Relaxed structures from a DFT study of F on N's site next to Mg on Ga's site in GaN (P63mc)

They can include metastable forms, forms that only their symmetry keeps from distorting, and reference structures, such as a clean host or a free molecule. Many lattices were held, and may come from another functional. Learned potentials proposed many of the starting structures, and made any amorphous part.

A supercell with the defect (1 F, 77 Ga, 1 Mg and 77 N atoms, net moment 1 μB), relaxed in HSE06:
156
Lattice="11.1438 -2.7574 5.1846 -1.592 -8.2721 10.3692 6.3679 -5.5148 -10.3692" pbc="T T T"
N 7.962 -6.434 -8.411
Ga 6.368 -7.353 -7.783
N 9.556 -7.356 -5.828
N 6.369 -7.347 -5.828
N 12.734 -7.349 -5.813
N 4.764 -4.594 -5.833
Ga 6.377 -9.18 -5.183
Ga 4.775 -6.431 -5.19
Ga 7.964 -6.449 -5.215
Ga 11.146 -6.436 -5.189
N 6.338 -3.656 -3.253
N 6.371 -9.185 -3.23
N 9.547 -9.187 -3.227
N 12.733 -9.191 -3.235
N 15.92 -9.193 -3.23
N 4.777 -6.44 -3.244
N 7.959 -6.431 -3.233
N 11.136 -6.431 -3.23
N 3.172 -3.671 -3.244
Ga 7.957 -4.565 -2.876
Ga 4.777 -10.105 -2.589
Ga 7.958 -10.109 -2.588
Ga 11.144 -10.11 -2.595
Ga 14.324 -10.109 -2.596
Ga 6.357 -7.351 -2.582
Ga 9.554 -7.356 -2.582
Ga 12.732 -7.356 -2.596
Ga 15.912 -7.356 -2.6
Ga 4.75 -4.607 -2.588
F 8.019 -4.013 -0.935
N 4.711 -4.646 -0.676
N 11.147 -4.596 -0.65
N 6.364 -12.871 -0.636
N 4.766 -10.126 -0.637
N 7.954 -10.111 -0.633
N 11.152 -10.115 -0.641
N 14.33 -10.098 -0.643
N 3.173 -7.371 -0.639
N 6.348 -7.385 -0.635
N 9.56 -7.383 -0.634
N 12.725 -7.347 -0.642
N 3.183 -1.839 -0.639
Ga 4.771 -11.959 0.002
Ga 11.148 -11.951 -0.007
Ga 7.951 -11.946 0.004
Ga 14.332 -11.932 0.001
Ga 6.354 -9.212 0.004
Ga 9.559 -9.217 0.003
Ga 12.735 -9.188 -0.002
Ga 4.764 -6.432 -0.002
Ga 11.13 -6.442 0.009
Ga 14.317 -6.433 -0.005
Ga 3.186 -3.693 -0.012
Mg 6.306 -3.63 0.001
Ga 1.597 -0.923 0.002
Ga 7.952 -6.513 0.061
N 11.148 -11.951 1.949
N 9.554 -14.708 1.953
N 4.773 -11.954 1.958
N 7.958 -11.95 1.962
N 14.331 -11.947 1.954
N 3.18 -9.193 1.952
N 6.363 -9.2 1.956
N 9.558 -9.201 1.955
N 12.737 -9.191 1.952
N 7.96 -6.478 2.015
N 1.592 -6.433 1.952
N 4.773 -6.441 1.957
N 11.138 -6.436 1.958
N 3.188 -3.682 1.95
N 6.38 -3.686 2.021
N 9.551 -3.676 1.956
Ga 6.367 -12.869 2.592
Ga 9.559 -12.875 2.58
Ga 12.738 -12.869 2.589
Ga 4.77 -10.111 2.585
Ga 7.96 -10.107 2.586
Ga 11.15 -10.117 2.592
Ga 14.329 -10.11 2.596
Ga 3.183 -7.351 2.589
Ga 6.348 -7.367 2.612
Ga 9.562 -7.371 2.616
Ga 12.736 -7.354 2.594
Ga 1.6 -4.593 2.59
Ga 4.791 -4.595 2.594
Ga 7.942 -4.613 2.596
Ga 11.151 -4.606 2.606
Ga 6.371 -1.855 2.593
Ga 3.193 -1.845 2.58
N 9.561 -12.871 4.537
N 12.735 -12.874 4.545
N 1.594 -10.11 4.538
N 4.773 -10.1 4.537
N 7.963 -10.097 4.538
N 11.144 -10.114 4.546
N 12.719 -7.354 4.545
N 3.181 -7.35 4.544
N 1.593 -4.591 4.546
N 14.323 -15.632 4.551
N 6.366 -12.86 4.563
N 6.359 -7.356 4.562
N 9.556 -7.357 4.563
N 4.77 -4.601 4.558
N 7.969 -4.604 4.556
N 11.144 -4.596 4.551
Ga 7.986 -11.931 5.138
Ga 12.73 -14.709 5.184
Ga 14.323 -11.955 5.182
Ga 4.745 -11.93 5.153
Ga 11.151 -11.95 5.178
Ga 3.181 -9.183 5.181
Ga 6.367 -9.191 5.186
Ga 9.559 -9.191 5.188
Ga 12.738 -9.192 5.18
Ga 1.597 -6.428 5.185
Ga 4.77 -6.434 5.192
Ga 7.958 -6.439 5.186
Ga 11.144 -6.435 5.191
Ga 3.187 -3.68 5.186
Ga 6.369 -3.68 5.172
Ga 9.55 -3.683 5.188
N 12.731 -14.706 7.138
N 7.985 -11.929 7.103
N 11.145 -11.946 7.136
N 3.172 -9.182 7.127
N 6.375 -9.19 7.134
N 9.558 -9.187 7.142
N 1.587 -6.43 7.138
N 4.772 -6.435 7.145
N 7.961 -6.433 7.14
N 11.148 -6.431 7.142
Ga 9.559 -12.869 7.758
Ga 12.737 -12.868 7.77
Ga 1.593 -10.111 7.778
Ga 4.769 -10.077 7.793
Ga 7.965 -10.092 7.774
Ga 11.149 -10.106 7.776
Ga 0 -7.352 7.78
Ga 3.178 -7.349 7.783
Ga 6.369 -7.349 7.779
Ga 9.555 -7.344 7.775
N 7.991 -10.061 9.733
N 11.147 -10.105 9.732
N 4.769 -9.999 9.703
N 3.169 -7.327 9.733
N 6.385 -7.329 9.73
N 9.563 -7.327 9.73
Ga 11.17 -11.943 10.369
Ga 8.133 -11.829 10.431
Ga 3.187 -9.172 10.361
Ga 6.353 -9.168 10.364
Ga 9.578 -9.147 10.374
N 11.138 -11.949 12.32
N 6.37 -9.189 12.323
N 9.554 -9.188 12.326
Ga 7.953 -10.094 12.973
